Within r2SCAN+SOC, a neutral Ga interstitial in zirconium gallium nitride (Zr2GaN) [P6_3/mmc] (supercell size: 32 atoms) is found to have a D(E) averaged from about 0.4 eV below to about 0.4 eV above EF of 0.359 states/eV per atom. The (111) facet of magnesium bismuth nitride (Mg6Bi2N) [Fm-3m] (t_film = 20.8 Å) was studied in GGA-PBEsol, where its surface energy equals 0.57 J/m^2. An In atom occupying a Hg lattice site in magnesium cadmium mercury telluride (Mg2Cd3HgTe6) [P3m1] (substituted fraction x = 1/4) was studied in r²SCAN, where its cell parameter a equals 4.640 Å, its lattice constant c equals 22.58 Å, its average nearest-neighbor distance at the 4-coordinate dopant site equals 2.909 Å and its atomic volume change ΔΩ/Ω0 equals 0.824 %. The (11-20) facet of Ba-Sr-Au compound Ba5Sr2Au2 [P-3m1] (t_film = 8.9 Å) was studied in r²SCAN, where its surface energy equals 0.41 J/m^2. The (001) facet of Ba-Sr compound Ba3Sr [Cmcm] (t_film = 13.7 Å) was studied in GGA-PBEsol, where its D(E) averaged from about 0.2 eV below to about 0.2 eV above EF equals 1.329 states/eV per atom. Within r²SCAN, a thin film exposing the (010) face of strontium silicide (Sr5Si4) (approximately 7 Å thick, with Ca on the outermost Sr sites) is found to have a D(E) averaged from about 0.2 eV below to about 0.2 eV above EF of 0.589 states/eV per atom. The (100) surface of CaNiRuGe2 [I-4m2] (6.0 Å film) was studied in vdW-DF3-opt2 (remark: doubtful: it includes the strain energy of another functional's geometry), where its surface energy equals 1.62 J/m^2. A Bi atom occupying a Te lattice site (next to 4 Hg) in Hg3ZnSeTe3 [R3m] (substituted fraction x = 1/12) was studied in revPBE0 (remark: doubtful), where its total spin moment ms of the cell equals 0.003 μ_B and its maximum local spin moment equals 0.002 μ_B. Within GGA-PBEsol, a neutral As vacancy (site 1 of 2) in B5P2As2Sb [R3m] (30-atom cell, from the pure elements) is found to have an energy of formation of 5.75 eV. Within PBEsol+D3, MgZn3Se2TeS [Cm] is found to have a directionally averaged hole effective mass (harmonic mean) of 0.300 m_0 and an excess enthalpy over a mechanical mixture of Cmm2 MgZn3Se2Te2 and Cmm2 MgZn3Se2S2 of 14.98 meV per atom. VHfNbC3 [P3m1] was studied in r2SCAN+rVV10+SOC, where its calculated energy band gap equals 0.00 eV. Within r²SCAN, Bi2InS4I [C2/m] is found to have a volume of 27.7 Å³ per atom. Within OFR2, the (100) surface of ScCuOS [P4/nmm] (14.4 Å film) (remark: doubtful: the cells may differ in a second way, such as a distortion that only some of them made, so their differences needn't come from the stated change) is found to have a valence band maximum below the vacuum level of 4.05 eV. Within GGA-PBEsol, a thin film exposing the (110) face of Ag-Al compound Ag3Al7 (thickness ≈ 12 Å, indexed as {551} in the underlying cubic cell, Co substituted for the outermost Al) is found to have a work function of 4.47 eV. Within HSE, the (001) facet of Mn-Zn compound Mn2Zn5 [C2/c] (t_film = 10.2 Å) (remark: not the ground state) is found to have a calculated energy band gap of 0.00 eV. Within optPBE-vdW, the (11-20) facet of Ba-Pt-Ni compound Ba2PtNi [R3m] (t_film = 4.3 Å) is found to have a work function of 2.92 eV. Mn substituting for Si in CdI2-type SiS2 [P-3m1] (1 in 9) was studied in rev-vdW-DF2, where its total spin moment ms of the cell equals 3 μ_B and its maximum local spin moment equals 2.797 μ_B. The (010) facet of Sc-Zn-Sn compound ScZnSn [Pnma] (t_film = 4.3 Å) was studied in GGA-PBEsol, where its surface energy equals 1.12 J/m^2. A neutral Ge-on-Sn antisite (site 3 of 3) in Sn3GeO8 [Cm] (36-atom cell, from the pure elements) was studied in MACE-MPA-0 (machine-learned potential), where its energy of formation equals 0.30 eV. the Sr-Ni-Cu-Zn compound SrNiCuZn [R3m] was studied in optB88-vdW, where its D(E) averaged from about 0.4 eV below to about 0.4 eV above EF equals 0.492 states/eV per atom. A neutral Ag-on-Si antisite in SrAg2Si2 [I4/mmm] (25-atom cell, from the pure elements) was studied in r²SCAN, where its energy of formation equals 0.67 eV. A Ru atom occupying an Ir lattice site in Mg-Zr-Ir compound Mg3ZrIr4 [P4/mmm] (substituted fraction x = 1/16) was studied in r2SCAN+SOC (remark: doubtful: it includes the strain energy of another functional's geometry), where its substitution energy equals 1.08 eV. A Li atom occupying a Cu lattice site in Ca-Y-Cu compound CaY2Cu [P4/mmm] (substituted fraction x = 1/8) was studied in HSE, where its substitution energy equals 0.76 eV. Within r2SCAN+D3(BJ), a freestanding sheet of WMoS2Te2 [P2/m] (3 layers thick) (remark: doubtful) is found to have a valence band maximum below the vacuum level of 3.79 eV.